two-atom system of uncharged B and Co in free space, lowest-energy state found, ratio of the interatomic potential to the unscreened nuclear repulsion
functional: scalar-relativistic r²SCAN
remark: not checked against measurements; r2SCAN's free Co atom has a configuration that isn't the lowest in CCSD(T)
interatomic screening function at 1.2 Å separation: 0.00123
interatomic screening function at 1.3 Å separation: -0.000376
interatomic screening function at 1.4 Å separation: -0.00155

A-La₂O₃, Bi(La)
functional: DD-RSH-CAM
remark: this charge state isn't settled
Bi–O nearest-neighbour bond length for charge +2: 2.10 Å
displacement of Bi from the lattice site in charge state +2: 0.24 Å
Bi–O nearest-neighbour bond length for charge 0: 2.13 Å
displacement of Bi from the lattice site in charge state 0: 0.16 Å
Bi–O nearest-neighbour bond length for charge -3: 2.21 Å
displacement of Bi from the lattice site in charge state -3: 0.55 Å

hexagonal Os (space group P6₃/mmc), (112̄0) single crystal, in-plane transport perpendicular to [0001], fully diffuse surface scattering (p = 0)
functional: r²SCAN + a Boltzmann size-effect model
remark: not checked against measurements
resistivity of a 5 nm wide square wire at 295 K: 20.7 μΩ·cm
resistivity of a 10 nm wide square wire at 295 K: 14.3 μΩ·cm
resistivity of a 20 nm wide square wire at 295 K: 11.2 μΩ·cm

BN (space group F-43m), Mg migration by the interstitial mechanism, path: the lowest for long-range travel, charge +2
functional: r2SCAN
remark: not checked against measurements
migration energy barrier: 1.35 eV
volume of migration, defined as +∂E_m/∂p: 3.6 Å³
biaxial strain sensitivity of the activation energy for migration, (001) plane, tension positive: -138 meV/%
lower limit over orientations of the slope of hopping barrier versus tensile strain, uniaxial loading along [110]: -211 meV/%
upper limit over orientations of the slope of hopping barrier versus tensile strain, uniaxial loading along [110]: 72 meV/%